First-principles data

| crystal | symmetry | case | measured | functional | surface energy per unit area [J/m²] |
|---|---|---|---|---|---|
| NiPdGe2 | P21/m | (102) surface, ISPIN = 1 | - | r2SCAN meta-GGA | 1.21 |
| Ba5Bi3O | Fmmm | (210) surface | - | r2SCAN meta-GGA | 0.51 |
| high quartz (SiO2) | - | (11-20) surface | SiO2 (quartz, P3121): surface energy = 0.76 J/m² (single crystal, (11-20) face, 298 K, double cantilever cleavage) | r2SCAN meta-GGA | 0.98 |
| Hf3O | R-3c | (20-25) surface | - | GGA-PBEsol | 2.31 |
| Dy3GaS6 | Cmc21 | (021) surface | - | r²SCAN+rVV10 | 0.78 |
| YSbTe | Pnma | (102) surface | - | r2SCAN meta-GGA | 0.58 |
| WGe2 | Pnma | (103) surface | - | r2SCAN meta-GGA | 1.75 |
| BaMg10Ag2 | Fmmm | (133) surface | - | r2SCAN meta-GGA | 0.78 |
| wolframite InNbO4 | - | (11-1) surface | - | r2SCAN meta-GGA | 0.99 |
| Cu2ZnSnTe2Se2 | P1 | (010) surface | - | r2SCAN meta-GGA | 0.40 |
| LuMn3B2 | P6/mmm | (11-20) surface | - | r2SCAN meta-GGA | 2.26 |
| ordered ZrSe1.5S0.5 | Pm | (10-1) surface | - | r²SCAN+rVV10 | 0.59 |
| Pr2Rh2Cu | Cmce | (010) surface | - | GGA-PBEsol | 1.38 |
| CuPt-ordered In0.5Ga0.5Sb | - | (11-20) surface | - | r2SCAN meta-GGA | 0.45 |
| Cs5ReO6 | C2/m | (11-1) surface | - | r²SCAN+rVV10 | 0.45 |
| Na3SbS3 | P213 | (100) surface | - | r²SCAN+rVV10 | 0.39 |